| compound | system | method | remark | segregation energy from the film's middle (negative if favorable) [eV per La] |
|---|---|---|---|---|
| a free-standing (010) film of 6 cation layers cut from polar orthorhombic (Pca21) Hf0.5Zr0.5O2 | polar axis c, Hf and Zr in alternate planes, 2×1 cell, bare, doped with 2 La for Hf and 1 O vacancy per 53 Å² cell, dopants in the outermost cation layer | r2SCAN on r2SCAN+rVV10 geometries | the same calculation in r2SCAN+rVV10 missed its lab check; includes a lasting rearrangement of the host; the doped film is only metastable with the dopants in the middle | -0.694 |
| vacuum-separated HfO2 (001) slab containing 6 cation planes and constructed from the antipolar orthorhombic structure (space group Pbca) | indexed on a 10.0 × 5.2 × 5.0 Å cell, clean surfaces, 1 La substituting for Hf and 1 interstitial H per 52 Å² cell, dopants in the subsurface cation layer | r2SCAN+rVV10 | this method missed its lab check; includes a move of the H to the surface; includes a rearrangement of a face with the dopants in the middle | -1.103 |